Simulation summary

Compound; Space group; Case; Theory; Remark; Result
InAuZrTe3; P-1; Hg substituting for In, 1 in 6; PET-OMat-S (machine-learned potential); -; substitutional energy 0.44 eV
Zr2SeS3; Pm, monoclinic; -; vdW-DF-cx; -; computed band gap 0.62 eV
InAu2Sb; R-3m; (11-20) surface, 4.2 Å film; r2SCAN; -; surface energy σ 0.57 J/m²
Ta2Mo2CN; P-3m1; (10-10) surface, 13.4 Å film; r2SCAN; -; surface energy σ 3.09 J/m²
TiIn3; I4/mmm; -; PBEsol; without LO-TO splitting; highest-frequency Γ mode without LO–TO splitting 196 cm-1
InPd7Sb2As2; C2/m, monoclinic; (1 0 0) facet, film thickness 8.1 Å; r2SCAN+D3(BJ)-ATM; -; workfunction 4.54 eV
Ni6InSb; P4/mmm; -; r2SCAN; doubtful: the average over energy may be far from the value at the Fermi level itself, and can even change the other way; electronic DOS in a window of about ±0.4 eV centered on the Fermi energy 0.796 states/eV per atom
Al4InAs2Sb3; Cm, monoclinic; (0 1 0) facet, film thickness 4.3 Å; HSE06; -; CBM depth below vacuum 3.48 eV
Pb2SnS2Te; P3m1; neutral Te-on-Pb antisite (site 2 of 4), 36-atom cell, from the pure elements; PET-OMat-S (machine-learned potential); -; formation energy 1.41 eV
rhombohedral sodium azide; -; (10-10) facet, film thickness 5.3 Å; HSE12s; -; valence band maximum below the vacuum level 5.03 eV
GaIn7As4Sb4; Pm, monoclinic; -; r2SCAN; -; "lattice parameter along the a axis 7.708 angstrom; b lattice parameter 4.434 angstrom; unit-cell parameter c 14.75 angstrom"
Bi2CsF7; -; (100) surface slab, about 7 Å thick, orientation given in the ordered crystal's axes, with hydrogen in place of the outermost fluorine; r2SCAN; -; valence band maximum below the vacuum level 6.84 eV
CrB-type GaSc; -; (1 0 0) facet, film thickness 11.9 Å; PET-MAD-S 1.6 (machine-learned potential); -; surface energy σ 1.66 J/m²
Ru3Nb5; P4/mmm, tetragonal; (1 1 0) facet, film thickness 6.7 Å; PBEsol; -; electronic DOS in a window of about ±0.2 eV centered on the Fermi energy 1.004 states/eV per atom
Zr2BTe; P63/mmc; (11-20) surface, 7.2 Å film; HSE06; -; electronic DOS in a window of about ±0.2 eV centered on the Fermi energy 0.393 states/eV per atom
AlSc3O; Pm-3m, cubic; germanium-on-aluminum substitution, 1 of 8 replaced; HSE06; -; substitutional energy -0.09 eV